First-principles data

La2AlSi(010) (space group #11) (12.2-Å-thick slab) was studied in AM05 (remark: doubtful: it includes the strain energy of another functional's geometry), where its surface energy equals 1.15 J/m2.

Within hybrid DFT (HSE06), the (010) surface of Sc3As2S (space group Immm) (10.7 Å film) (remark: doubtful: it includes the strain energy of another functional's geometry) is found to have a surface energy of 0.65 J/m2.

Within r2SCAN+D3(BJ)-ATM, Sc4In2O(001) (space group #139) (15.1-Å-thick slab) is found to have a surface energy of 0.92 J/m2.

RbGeF2Cl(010) (space group #11) (15.0-Å-thick slab) was studied in hybrid DFT (HSE06), where its surface energy equals 0.11 J/m2.

Within DFT-PBEsol, Zr2Ni4InGa(10-10) (space group #164) (10.8-Å-thick slab) is found to have a surface energy of 2.33 J/m2.

Within r2SCAN+rVV10, V4W3Cr(110) (space group #123) (4.3-Å-thick slab) is found to have a surface energy of 3.46 J/m2.

Within hybrid DFT (HSE06), the (100) surface of Sr2CuWO6 (space group I4/m) (8.0 Å film) (remark: doubtful: it includes the strain energy of another functional's geometry) is found to have a surface energy of 1.00 J/m2.

Within DFT (LDA), La3Si2C2(100) (space group #139) (7.6-Å-thick slab) (remark: doubtful: it includes the strain energy of another functional's geometry) is found to have a surface energy of 1.26 J/m2.

Within DFT-PBEsol, PbFCl-type NdSF(001) (20.4-Å-thick slab) is found to have a surface energy of 0.61 J/m2.

The (101) facet of WGe2 (tungsten digermanide) (space group #139) (6.1-Å-thick slab) was studied in DFT (r2SCAN), where its surface energy equals 1.67 J/m2.

The (101) surface of α-CuAlBr4 (space group P-42c) (15.0 Å film) was studied in hybrid DFT (HSE06), where its surface energy equals 0.04 J/m2.

MoAl(100) (space group #129) (4.8-Å-thick slab) was studied in vdW-DF-cx (remark: doubtful: it includes the strain energy of another functional's geometry), where its surface energy equals 2.91 J/m2.

The (110) surface of LiScAuAl (space group F-43m) (4.5 Å film) was studied in DFT-PBEsol, where its surface energy equals 1.36 J/m2.

Within MACE-MPA-0+D3(BJ) (machine-learned potential), NaLiBe2P2(11-20) (space group #164) (3.6-Å-thick slab) is found to have a surface energy of 0.94 J/m2.

Sc2RuIr(110) (space group #225) (4.5-Å-thick slab) was studied in DFT (r2SCAN), where its surface energy equals 2.09 J/m2.

Within DFT (r2SCAN), Ge2Te3(11-20) (space group #166) (8.1-Å-thick slab) (remark: doubtful: this method may have relaxed the cell to another structure than the given one) is found to have a surface energy of 0.15 J/m2.

Within HSE03, Cs2VF4(100) (space group #139) (6.3-Å-thick slab) (remark: not the ground state; doubtful: it includes the strain energy of another functional's geometry) is found to have a surface energy of 0.36 J/m2.

Within DFT (r2SCAN), Y3Co2Zn(110) (space group #123) (7.1-Å-thick slab) (remark: doubtful: it includes the strain energy of another functional's geometry) is found to have a surface energy of 1.39 J/m2.

Within DFT-PBEsol, ScNiGe(010) (space group #62) (8.1-Å-thick slab) is found to have a surface energy of 1.86 J/m2.

Zr2Ta2Rh(101) (space group #139) (6.5-Å-thick slab) was studied in r2SCAN+D3(BJ) (remark: doubtful: it includes the strain energy of another functional's geometry), where its surface energy equals 2.65 J/m2.

Within hybrid DFT (HSE06), Ti3Nb2Ru5(110) (space group #10) (5.6-Å-thick slab) (remark: doubtful: it includes the strain energy of another functional's geometry) is found to have a surface energy of 2.86 J/m2.

TaMoNiAl(110) (space group #216) (4.3-Å-thick slab) was studied in hybrid DFT (HSE06) (remark: doubtful: it includes the strain energy of another functional's geometry), where its surface energy equals 2.20 J/m2.

Within DFT-PBEsol, Fe4Rh5Cu(101) (space group #123) (11.7-Å-thick slab) is found to have a surface energy of 2.59 J/m2.

The (100) surface of Zn2NBr (space group Pna21) (6.2 Å film) was studied in HISS+SOC (remark: doubtful: it includes the strain energy of another functional's geometry), where its surface energy equals 0.53 J/m2.

Co3AgCu2(11-20) (space group #156) (5.1-Å-thick slab) was studied in DFT-PBEsol, where its surface energy equals 1.93 J/m2.

Within rigid-ion Morse (force field), the (100) facet of SrZnO2 (strontium zincate) (space group #62) (8.7-Å-thick slab) (remark: doubtful: the cells may differ in a second way, such as a distortion that only some of them made, so their differences needn't come from the stated change) is found to have a surface energy of 1.34 J/m2.

Sr2PtAl(11-20) (space group #160) (10.8-Å-thick slab) was studied in r2SCAN+SOC (remark: doubtful: it includes the strain energy of another functional's geometry), where its surface energy equals 0.69 J/m2.

Within SevenNet-l3i5 (machine-learned potential), RhCoP(100) (space group #129) (14.0-Å-thick slab) is found to have a surface energy of 1.77 J/m2.

Within DFT (r2SCAN), Y5CuTe4(110) (space group #87) (13.4-Å-thick slab) is found to have a surface energy of 0.57 J/m2.

The (010) surface of InPd4Sb3 (space group Imm2) (16.8 Å film) was studied in DFT-PBEsol, where its surface energy equals 1.23 J/m2.

The (010) surface of Mg2ZnO3 (space group Ama2) (7.9 Å film) was studied in r2SCAN+D3(BJ)-ATM, where its surface energy equals 1.00 J/m2.

Within rev-vdW-DF2, the (100) surface of InGaPSb (space group Pmm2) (10.5 Å film) (remark: doubtful: it includes the strain energy of another functional's geometry) is found to have a surface energy of 0.46 J/m2.